Q: What does r2SCAN give for Nb14Al6BC7 (space group #176)?
A: The density is 6.48 g/cm^3, the cohesive energy of the solid is 6.62 eV per atom and the Fermi-level density of states is 0.366 per eV per atom.

Task: estimate the r2SCAN+rVV10 result for LiB32N32 (space group #164) (remark: the magnetic order is undecided).
Answer: highest magnetic moment on any atom 0.08 μ_B and saturation magnetization 0.02 T

Q: What does r2SCAN give for Zr2CO (space group #15)?
A: The formation energy is -1.95 eV per atom.

Q: What does a search for surface states (r2SCAN) give for InGaTe3 (space group Cc)?
A: The theoretical surface bandgap Eg is 0.92 eV.

Q: What does r2SCAN give for La2Ta2O7I2 (space group #84)?
A: The total magnetic moment per atom is 0.00 μ_B/atom.

Q: What does r2SCAN give for Mg3Ta8Os3Ir5Al3Sn5 (space group #160)?
A: The atomic volume is 17.9 Å^3/atom.

Q: What does r2SCAN give for CsPd2Si2 (space group #139)?
A: The atomic volume is 25.3 Å^3/atom.

Q: What does r2SCAN give for GaIr2O6 (space group #150)?
A: The formation energy is -1.14 eV per atom.

Task: estimate the r2SCAN+rVV10 result for the (001) K2HgCdF6 surface (space group #14).
Answer: surface energy per unit area 0.52 J/m^2

Q: What does r2SCAN give for Pd5Cu12As6 (space group #157)?
A: The density is 8.87 g/cm^3, the decomposition energy ΔEd (compound minus competing phases) is 95 meV per atom, the cohesive energy of the solid is 3.75 eV per atom and the Fermi-level density of states is 0.31 per eV per atom.

Task: estimate the r2SCAN result for a (021) slab of Ac3O3(BO3) (space group #36).
Answer: surface energy per unit area 0.63 J/m^2

Task: estimate the r2SCAN+U+rVV10 result for NaNi2CoO6 (space group P2/m).
Answer: atomic volume 10.8 Å^3/atom